When one sulfur atom incorporated on the nickel sublattice of NiAl at 2.1 Å below the Al/Ni-terminated (110) face is calculated with rev-vdW-DF2 (remark: this method missed its lab check on pure metals), the substitution energy with S referenced to gas-phase H2S minus H2 and Ni to ferromagnetic bulk Ni is 1.71 eV and the solute segregation energy (zero at the corresponding site 4.2 Å deep, negative where this site is more stable) is -0.61 eV.

We ran rev-vdW-DF2 on C in place of one Ir atom 0.8 Å below the Si-terminated IrSi(011) surface (axes b < a < c, C relaxes off the site) (remark: this method missed its lab check on pure metals) and found that its substitutional incorporation energy (C supplied by gaseous CH4 minus 2 H2, displaced Ir going to crystalline Ir) is 3.93 eV.

When substitutional Cu on one Si site 0.4 Å below the Si-terminated NbSi2(10-12) surface is calculated with r2SCAN+rVV10 on rescaled rev-vdW-DF2 geometries (remark: the same calculation in rev-vdW-DF2 missed its lab check on pure metals), the ΔE_sub (Cu from Cu(s), Si to Si(s)) is 1.47 eV and the solute segregation energy (zero at the corresponding site 4.1 Å deep, negative where this site is more stable) is -0.12 eV.

When Ni in place of one Si atom in the top plane of the Si-terminated TaSi2(10-12) surface (Ni relaxes off the site) is calculated with rev-vdW-DF2 (remark: this method missed its lab check on pure metals), the E_sub (Ni replacing Si, vs. solid Si and FM solid Ni) is 1.31 eV and the solute segregation energy (zero at the corresponding site 4.2 Å deep, negative where this site is more stable) is 0.30 eV.

When Hf substituting for one Rh atom 4.5 Å beneath the stepped Rh(211) surface is calculated with r2SCAN+rVV10 on rescaled rev-vdW-DF2 geometries (remark: the same calculation in rev-vdW-DF2 missed its lab check on pure metals; the slab may have a lower magnetic state), the ΔE_sub (Hf from Hf(s), Rh to Rh(s)) is -2.38 eV.

When one Sb atom replacing one Al atom 4.7 Å under the Al-terminated (001) face of theta-phase CuAl2 is calculated with rev-vdW-DF2 (remark: this method missed its lab check on pure metals), the reaction energy of Sb-for-Al substitution by SbH3 gas, with 3/2 H2(g) and solid Al as by-products is -0.55 eV.

When H in place of one Mo atom 3.1 Å below the Si-terminated tetragonal MoSi2(112) surface (H sits at the side of the vacancy, whose formation is included) is calculated with rev-vdW-DF2 (remark: this method missed its lab check on pure metals), the substitution energy (H taken from gaseous ½ H2, Mo returned to solid Mo) is 3.35 eV and the solute segregation energy (zero at the corresponding site 5.0 Å deep, negative where this site is more stable) is -0.50 eV.

We ran RPBE on rescaled rev-vdW-DF2 geometries on a substitutional O impurity at a lattice site 4.6 Å beneath the (100) surface of W (off-site relaxation of O) (remark: the same calculation in rev-vdW-DF2 missed its lab check on pure metals) and found that its E_sub (O from H2O(g) − H2(g), W to W(s)) is 3.79 eV.